DFT results

r2SCAN+rVV10 gives InSb3S6 in No. 11 an incompressibility of 29 GPa. r2SCAN meta-GGA gives BeCu4Lu in No. 160 a magnetic moment of 0.0 μ_B/atom. r2SCAN meta-GGA predicts that Sn3Rh4Nd2 in No. 64 has a mass per unit volume of 9.66 g/cc, a formation energy ΔEcp relative to the most competing phases of -23 meV per atom and a density of states at the Fermi energy of 0.55 per eV per atom. r2SCAN meta-GGA predicts that Cs4Rb2O in P21/m has a volume per atom of 90 Å^3/atom. In the lab, Ti2Y2O7 (Fd-3m) shows a formation enthalpy of -3874 kJ/mol, or -3.65 eV/atom (298 K). PBE0 gives pyrochlore Ti2Y2O7 in No. 227 a heat of formation of -3.5 eV per atom. HSE06 hybrid DFT gives Ag4Hg3Sn2Se9 in P1 an electron complexity factor (HSE06) of 0.9, a smallest principal electron effective mass (HSE06) of 0.15 m_0, a HSE06 electron effective mass along the heaviest direction of 0.20 m_0, a minimum same-k energy spacing from the lowest conduction band to the next near the conduction band minimum in HSE06 of 0.99 eV, an assured Nv*K* for electrons (HSE06) of 0.9 and an assured DOS mass md* for electrons from HSE06 of 0.16 m_0. r2SCAN+U with independent particles and r2SCAN+U's gap predicts that V2Rb4O7 in No. 12 (gap: own, wavelength: 589, thickness: 300) has a difference in optical absorption threshold between polarizations of 0.15 eV, a linear absorption coefficient at a wavelength of 589 nm of 0.00 per μm, a maximum theoretical power conversion efficiency (PCE) of a solar absorber layer 300 nm thick of 0.019 %, an independent-particle electronic dielectric constant of 3.36 and an Abbe no. of 18.0. a fit to the RPA's screening (on r2SCAN's bands) predicts that ZnCd2MgTe4 in No. 82 has a screening wavenumber of 1.12 Å⁻¹.